Calculations on the aqueous oxidation of the Si-H bond of SiHF2-H by peracetic acid (3 further explicit waters, etchant at 1 mol/L, multistep oxidation) with r²SCAN-D4/SMD//B3LYP-D4 (remark: this method missed its lab check; the change with temperature is unreliable) yield a log10 of the Eyring rate constant per bond (s⁻¹) at 80 °C and 1 M etchant of 8.0.
Calculations on the gas-phase dissociative ionization e⁻ + Mo(NtBu)(NMe2) → Mo(NMe2) + NtBu⁺ (rearranged) + 2 e⁻ with ωB97M-V//ωB97X-D3(BJ) (remark: not checked against measurements) yield a thermodynamic threshold energy at 0 K of 10.61 eV.
Calculations on the gas-phase reaction WCl4(OiPr)2 → WCl4(OiPr) + OiPr with a collision-limit estimate on ωB97M-V//PBE0-D3(BJ) (remark: not checked against measurements; unsure, as CCSD(T) disagrees) yield a common logarithm of an upper bound on the high-pressure-limit rate constant in s⁻¹ at 200 °C of -8.1, a common logarithm of an upper bound on the high-pressure-limit rate constant in s⁻¹ at 300 °C of -3.0 and a common logarithm of an upper bound on the high-pressure-limit rate constant in s⁻¹ at 400 °C of 0.6.
Calculations on an In atom (bonded to 4 O; 3.17 Å from the defect) at an O vacancy holding one H (charge -1; as H on metal; the missing O was bonded to 1 In, 2 Ga and 1 Zn; nearest metals Zn at 1.6 Å, In at 2.0 Å, Ga at 2.3 Å, In at 3.2 Å and Ga at 3.4 Å) in amorphous InGaZnO$_{4}$ with a low mass density of 5.24 g cm⁻³ with r2SCAN (remark: such values missed their lab check, which had only other elements; a learned potential made the glass; it may ionize in a larger cell; metals trap two of the electrons, and in HSE06 such forms are almost never as stable as charge +1) yield a ¹¹⁵In NMR quadrupolar coupling parameter C_Q of 244 MHz and an asymmetry parameter of the nuclear quadrupole interaction of 0.38.
With r2SCAN, we obtain for intermetallic Nb$_{3}$Be$_{2}$ [P4/mbm] (remark: not checked against measurements) an electron-phonon coupling parameter of 0.738, a λ$_{tr}$ along the a axis of 0.734, a c-axis transport electron–phonon coupling constant of 0.760 and a logarithmic mean phonon energy, ω$_{log}$ of 19.2 meV.
With PBE0-D3(BJ)/SMD//B3LYP-D4, we obtain for the aqueous cleavage of the Si-N bond of Si(NHSiH3)3-NH2 (a cluster model of silicon nitride) by water (helped by acetic acid) (3 further explicit waters, etchant at 1 mol/L, associative path) (remark: this method missed its lab check; the change with temperature is unreliable; ωB97M-V's Si-N barriers are far below those from measured etch rates) a log10 of the Eyring rate constant per bond (s⁻¹) at 80 °C and 1 M etchant of 5.0.
Calculations on fluorite-type CoSi2 [Fm-3m] ((110) top surface, current along [1-10], single crystal with fully diffuse surfaces) with r²SCAN + a Boltzmann size-effect model (remark: not checked against measurements; its bulk resistivity comes from a calculation that missed its lab check) yield a ρ(295 K) of a square wire, w = h = 5 nm of 28.4 μΩ cm, a ρ(295 K) of a square wire, w = h = 10 nm of 18.2 μΩ cm and a ρ(295 K) of a square wire, w = h = 20 nm of 13.2 μΩ cm.
Calculations on the S–Ta pair (neutral atoms, isolated) (Ta → S (at rest), vs. E$_{lab}$, classical scattering on the repulsive part of V(r), lowest state found) with scalar-relativistic r²SCAN (remark: not checked against measurements) yield a nuclear stopping cross-section S$_{n}$(E) at E = 664 eV of 684 eV Å², a nuclear stopping cross-section S$_{n}$(E) at E = 1993 eV of 1270 eV Å², a nuclear stopping cross-section S$_{n}$(E) at E = 6644 eV of 2230 eV Å² and a nuclear stopping cross-section S$_{n}$(E) at E = 19932 eV of 3450 eV Å².
Calculations on the reaction AsH3(g) → AsH2* + H* (dissociative adsorption) at two bonded surface atoms (bare Ge and bare Ge) on otherwise H-covered Si(110) (1.25 nm² cell) with HSE06-D3(BJ)//r²SCAN+rVV10 with a CCSD(T) cluster correction (remark: not checked against measurements) yield a reactant adsorption energy (negative if bound) of -0.73 eV and an E(product) − E(separated reactants) of -2.03 eV.
With r²SCAN + Boltzmann transport with a constant mean free path, we obtain for PdAsSe [P2$_{1}$3] (relaxed using the r2SCAN functional) (remark: this method missed its lab check; the mean Hall coefficient's sign depends on the scattering that is assumed) an ordinary Hall effect (OHE) coefficient at 295 K (weak field, negative for electrons) of 2.43 ×10⁻¹⁰ m³/C.
With ωB97X-D3(BJ), we obtain for gaseous GeCl2(NMe2)2⁺ (doublet, cation of: dichlorobis(dimethylamino)germane) a lowest Hirshfeld spin population of any NMe2 ligand of 0.00 and a highest sum of Hirshfeld atomic spin populations over one dimethylamido ligand of 0.95.
With PBEsol on HSE06 geometries, we obtain for a gold-for-hafnium substitution (Au$_{\mathrm{Hf}}$) in m-HfO$_{2}$ (charge -2, spin 1/2, about C1 symmetry, nucleus: Hf with 7 O at 2.05 to 2.29 Å, 3.04 Å from the atom with the most spin) a local spin population from Voronoi analysis of 0.001 electrons.